Calculated properties

C$_{2}$H$_{4}$ on tetragonal MoSi$_{2}$(112) with Si termination by detailed balance with unit sticking on optB88-vdW//rev-vdW-DF2 (remark: the same calculation in rev-vdW-DF2 missed its lab check on binding energies) -> log10 of the desorption rate constant in s⁻¹ (200 °C) 4.0, log10 of the desorption rate constant in s⁻¹ (300 °C) 6.3, log10 of the desorption rate constant in s⁻¹ (400 °C) 7.8
CH3I adsorbed on Si/Ti-terminated Ti5Si3(0001) by detailed balance with unit sticking on r2SCAN+rVV10//rev-vdW-DF2 (remark: the same calculation in rev-vdW-DF2 missed its lab check on binding energies; run without spin, with rev-vdW-DF2's change with spin added; the program warned about an electronic state; some starts fell apart, so it may be short-lived) -> log10 of the desorption rate constant in s⁻¹ (200 °C) 1.8, log10 of the desorption rate constant in s⁻¹ (300 °C) 4.0, log10 of the desorption rate constant in s⁻¹ (400 °C) 5.5
AlHBr$_{2}$ adsorbed on the (110) facet of Al$_{3}$Ta with Al as the terminating layer by detailed balance with unit sticking on rev-vdW-DF2 (remark: this method missed its lab check on binding energies) -> log10 of the desorption rate constant in s⁻¹ (200 °C) -6.9, log10 of the desorption rate constant in s⁻¹ (300 °C) -2.7, log10 of the desorption rate constant in s⁻¹ (400 °C) 0.2
SiI$_{2}$ adsorbed on the (111) facet of CoSi$_{2}$ with Si as the terminating layer by detailed balance with unit sticking on RPBE//rev-vdW-DF2 (remark: the same calculation in rev-vdW-DF2 missed its lab check on binding energies) -> log10 of the desorption rate constant in s⁻¹ (200 °C) 1.3, log10 of the desorption rate constant in s⁻¹ (300 °C) 4.1, log10 of the desorption rate constant in s⁻¹ (400 °C) 6.0
cyclo-C(CH$_{2}$CH$_{3}$)CH$_{2}$CH$_{2}$CH$_{2}$CH$_{2}$CH adsorbed on Ru(10$\bar{1}$5) by detailed balance with unit sticking on rev-vdW-DF2 (remark: this method missed its lab check on binding energies) -> log10 of the desorption rate constant in s⁻¹ (200 °C) -4.7, log10 of the desorption rate constant in s⁻¹ (300 °C) -0.7, log10 of the desorption rate constant in s⁻¹ (400 °C) 2.1
CH$_{2}$CHCHO on Rh(111) by detailed balance with unit sticking on RPBE//rev-vdW-DF2 (remark: the same calculation in rev-vdW-DF2 missed its lab check on binding energies) -> log10 of the desorption rate constant in s⁻¹ (200 °C) 11.1, log10 of the desorption rate constant in s⁻¹ (300 °C) 12.4, log10 of the desorption rate constant in s⁻¹ (400 °C) 13.3
adsorbed cyclic CH$_{2}$CH$_{2}$CH$_{2}$CH$_{2}$CHCH on the TiN(100) surface exposing both N and Ti by detailed balance with unit sticking on optB88-vdW//rev-vdW-DF2 (remark: the same calculation in rev-vdW-DF2 missed its lab check on binding energies) -> log10 of the desorption rate constant in s⁻¹ (200 °C) 8.4, log10 of the desorption rate constant in s⁻¹ (300 °C) 9.7, log10 of the desorption rate constant in s⁻¹ (400 °C) 10.6
AlHCl2 adsorbed on Al-terminated Al3Ti(110) by detailed balance with unit sticking on optB88-vdW//rev-vdW-DF2 (remark: the same calculation in rev-vdW-DF2 missed its lab check on binding energies) -> log10 of the desorption rate constant in s⁻¹ (200 °C) -2.5, log10 of the desorption rate constant in s⁻¹ (300 °C) 0.9, log10 of the desorption rate constant in s⁻¹ (400 °C) 3.2
HF/δ-Ni$_{2}$Si(100) (Ni-terminated, axes b < a < c) by detailed balance with unit sticking on RPBE//rev-vdW-DF2 (remark: the same calculation in rev-vdW-DF2 missed its lab check on binding energies) -> log10 of the desorption rate constant in s⁻¹ (200 °C) 14.0, log10 of the desorption rate constant in s⁻¹ (300 °C) 14.0, log10 of the desorption rate constant in s⁻¹ (400 °C) 13.9
cyclo-C(CH$_{2}$CH$_{3}$)CH$_{2}$CH$_{2}$CH$_{2}$CH adsorbed on Ir(211) by detailed balance with unit sticking on r2SCAN+rVV10//rev-vdW-DF2 (remark: the same calculation in rev-vdW-DF2 missed its lab check on binding energies) -> log10 of the desorption rate constant in s⁻¹ (200 °C) -11.4, log10 of the desorption rate constant in s⁻¹ (300 °C) -6.3, log10 of the desorption rate constant in s⁻¹ (400 °C) -2.7
Al(CH$_{3}$CH(CH$_{2}$)CH$_{3}$)I2/γ-TiAl(110) (Al termination) by detailed balance with unit sticking on rev-vdW-DF2 (remark: this method missed its lab check on binding energies; some starts fell apart, so it may be short-lived) -> log10 of the desorption rate constant in s⁻¹ (200 °C) -2.2, log10 of the desorption rate constant in s⁻¹ (300 °C) 1.3, log10 of the desorption rate constant in s⁻¹ (400 °C) 3.8
SiCl3N(C(CH3)(NCH3))(CH3) adsorbed on Ru/Si-terminated CsCl-type RuSi(110) by detailed balance with unit sticking on r2SCAN+rVV10//rev-vdW-DF2 (remark: the same calculation in rev-vdW-DF2 missed its lab check on binding energies; an adsorbed state has a lower form, perhaps behind a barrier; a lower, chelated state may have been missed) -> log10 of the desorption rate constant in s⁻¹ (200 °C) 11.2, log10 of the desorption rate constant in s⁻¹ (300 °C) 12.5, log10 of the desorption rate constant in s⁻¹ (400 °C) 13.5
SiH$_{3}$Br adspecies on the Si termination of C54 TiSi$_{2}$(111) by detailed balance with unit sticking on optB88-vdW//rev-vdW-DF2 (remark: the same calculation in rev-vdW-DF2 missed its lab check on binding energies; a pose with a barely broken bond is lower; some starts fell apart, so it may be short-lived) -> log10 of the desorption rate constant in s⁻¹ (200 °C) 11.6, log10 of the desorption rate constant in s⁻¹ (300 °C) 12.1, log10 of the desorption rate constant in s⁻¹ (400 °C) 12.4
CH$_{3}$Cl on Mo(321) by detailed balance with unit sticking on optB88-vdW//rev-vdW-DF2 (remark: the same calculation in rev-vdW-DF2 missed its lab check on binding energies) -> log10 of the desorption rate constant in s⁻¹ (200 °C) 6.3, log10 of the desorption rate constant in s⁻¹ (300 °C) 7.8, log10 of the desorption rate constant in s⁻¹ (400 °C) 8.8
Co/Si-terminated CoSi(100) with adsorbed CH$_{3}$CN by detailed balance with unit sticking on RPBE//rev-vdW-DF2 (remark: the same calculation in rev-vdW-DF2 missed its lab check on binding energies) -> log10 of the desorption rate constant in s⁻¹ (200 °C) 11.0, log10 of the desorption rate constant in s⁻¹ (300 °C) 11.9, log10 of the desorption rate constant in s⁻¹ (400 °C) 12.5
SiI3OCH3 adsorbed on Si-terminated NbSi2(10-12) by detailed balance with unit sticking on rev-vdW-DF2 (remark: this method missed its lab check on binding energies) -> log10 of the desorption rate constant in s⁻¹ (200 °C) 10.1, log10 of the desorption rate constant in s⁻¹ (300 °C) 11.4, log10 of the desorption rate constant in s⁻¹ (400 °C) 12.3
SiHF$_{3}$ on W(110) by detailed balance with unit sticking on optB88-vdW//rev-vdW-DF2 (remark: the same calculation in rev-vdW-DF2 missed its lab check on binding energies; some starts fell apart, so it may be short-lived) -> log10 of the desorption rate constant in s⁻¹ (200 °C) 12.6, log10 of the desorption rate constant in s⁻¹ (300 °C) 12.9, log10 of the desorption rate constant in s⁻¹ (400 °C) 13.1
HF adsorbed on the (111) facet of NiSi$_{2}$ with Si as the terminating layer by detailed balance with unit sticking on RPBE//rev-vdW-DF2 (remark: the same calculation in rev-vdW-DF2 missed its lab check on binding energies) -> log10 of the desorption rate constant in s⁻¹ (200 °C) 13.3, log10 of the desorption rate constant in s⁻¹ (300 °C) 13.3, log10 of the desorption rate constant in s⁻¹ (400 °C) 13.3
Ta(CH$_{3}$)$_{3}$Cl$_{2}$ adsorbed on the (10$\bar{1}$2) facet of TaSi$_{2}$ with Si as the terminating layer by detailed balance with unit sticking on optB88-vdW//rev-vdW-DF2 (remark: the same calculation in rev-vdW-DF2 missed its lab check on binding energies) -> log10 of the desorption rate constant in s⁻¹ (200 °C) 10.9, log10 of the desorption rate constant in s⁻¹ (300 °C) 12.7, log10 of the desorption rate constant in s⁻¹ (400 °C) 14.0
HCN on Si-terminated RhSi(011) (MnP prototype, axes b < a < c) by detailed balance with unit sticking on RPBE//rev-vdW-DF2 (remark: the same calculation in rev-vdW-DF2 missed its lab check on binding energies) -> log10 of the desorption rate constant in s⁻¹ (200 °C) 12.3, log10 of the desorption rate constant in s⁻¹ (300 °C) 13.0, log10 of the desorption rate constant in s⁻¹ (400 °C) 13.5
Al(C2H5)2F adsorbed on Al/Ni-terminated NiAl(110) by detailed balance with unit sticking on optB88-vdW//rev-vdW-DF2 (remark: the same calculation in rev-vdW-DF2 missed its lab check on binding energies) -> log10 of the desorption rate constant in s⁻¹ (200 °C) 1.7, log10 of the desorption rate constant in s⁻¹ (300 °C) 4.5, log10 of the desorption rate constant in s⁻¹ (400 °C) 6.5
AlH(CH3)2 adsorbed on Al/Ir-terminated IrAl(110) by detailed balance with unit sticking on optB88-vdW//rev-vdW-DF2 (remark: the same calculation in rev-vdW-DF2 missed its lab check on binding energies; a bond is so stretched that an adsorbate may be little more than its pieces) -> log10 of the desorption rate constant in s⁻¹ (200 °C) -11.9, log10 of the desorption rate constant in s⁻¹ (300 °C) -6.9, log10 of the desorption rate constant in s⁻¹ (400 °C) -3.4
SiF$_{3}$I on a NiSi(010) surface terminated by both Ni and Si atoms (indexed with b < a < c) by detailed balance with unit sticking on optB88-vdW//rev-vdW-DF2 (remark: the same calculation in rev-vdW-DF2 missed its lab check on binding energies) -> log10 of the desorption rate constant in s⁻¹ (200 °C) 11.7, log10 of the desorption rate constant in s⁻¹ (300 °C) 12.4, log10 of the desorption rate constant in s⁻¹ (400 °C) 12.8
PF$_{3}$ on Co(0001) by detailed balance with unit sticking on rev-vdW-DF2 (remark: this method missed its lab check on binding energies) -> log10 of the desorption rate constant in s⁻¹ (200 °C) 1.5, log10 of the desorption rate constant in s⁻¹ (300 °C) 4.0, log10 of the desorption rate constant in s⁻¹ (400 °C) 5.8
Al(CH$_{3}$)$_{3}$ on Ni(111) by detailed balance with unit sticking on r2SCAN+rVV10//rev-vdW-DF2 (remark: the same calculation in rev-vdW-DF2 missed its lab check on binding energies; some starts fell apart, so it may be short-lived) -> log10 of the desorption rate constant in s⁻¹ (200 °C) -0.1, log10 of the desorption rate constant in s⁻¹ (300 °C) 3.0, log10 of the desorption rate constant in s⁻¹ (400 °C) 5.1
HiPr-amd adsorbed on Cu(111), HiPr-amd: N,N'-diisopropylacetamidine by detailed balance with unit sticking on optB88-vdW//rev-vdW-DF2 (remark: the same calculation in rev-vdW-DF2 missed its lab check on binding energies) -> log10 of the desorption rate constant in s⁻¹ (200 °C) 5.8, log10 of the desorption rate constant in s⁻¹ (300 °C) 8.0, log10 of the desorption rate constant in s⁻¹ (400 °C) 9.5
SiI$_{3}$OC(CH$_{3}$)(CHC(CH$_{3}$)(O)) adsorbed on the silicon-terminated (011) surface of PtSi (indexed with b < a < c) by detailed balance with unit sticking on optB88-vdW//rev-vdW-DF2 (remark: the same calculation in rev-vdW-DF2 missed its lab check on binding energies; a lower, chelated state may have been missed) -> log10 of the desorption rate constant in s⁻¹ (200 °C) -10.9, log10 of the desorption rate constant in s⁻¹ (300 °C) -5.6, log10 of the desorption rate constant in s⁻¹ (400 °C) -1.8
c-CH$_{2}$CH$_{2}$CH$_{2}$CHCH adsorbed on TiSi(210) with Si termination (cell axes b < c < a) by detailed balance with unit sticking on r2SCAN+rVV10//rev-vdW-DF2 (remark: the same calculation in rev-vdW-DF2 missed its lab check on binding energies) -> log10 of the desorption rate constant in s⁻¹ (200 °C) 8.0, log10 of the desorption rate constant in s⁻¹ (300 °C) 9.5, log10 of the desorption rate constant in s⁻¹ (400 °C) 10.5
AlCl₂I adsorbate on the Al/Sc-terminated Al₃Sc(111) facet by detailed balance with unit sticking on r2SCAN+rVV10//rev-vdW-DF2 (remark: the same calculation in rev-vdW-DF2 missed its lab check on binding energies; some starts fell apart, so it may be short-lived) -> log10 of the desorption rate constant in s⁻¹ (200 °C) -6.4, log10 of the desorption rate constant in s⁻¹ (300 °C) -2.4, log10 of the desorption rate constant in s⁻¹ (400 °C) 0.3
adsorbed AlH$_{2}$I on Al-terminated θ-CuAl$_{2}$(001) by detailed balance with unit sticking on RPBE//rev-vdW-DF2 (remark: the same calculation in rev-vdW-DF2 missed its lab check on binding energies) -> log10 of the desorption rate constant in s⁻¹ (200 °C) 4.0, log10 of the desorption rate constant in s⁻¹ (300 °C) 6.3, log10 of the desorption rate constant in s⁻¹ (400 °C) 7.9
Al(CH3CH(CH2)CH3)2Cp adsorbed on Al/Co-terminated CoAl(110) by detailed balance with unit sticking on optB88-vdW//rev-vdW-DF2 (remark: the same calculation in rev-vdW-DF2 missed its lab check on binding energies) -> log10 of the desorption rate constant in s⁻¹ (200 °C) -9.4, log10 of the desorption rate constant in s⁻¹ (300 °C) -4.1, log10 of the desorption rate constant in s⁻¹ (400 °C) -0.4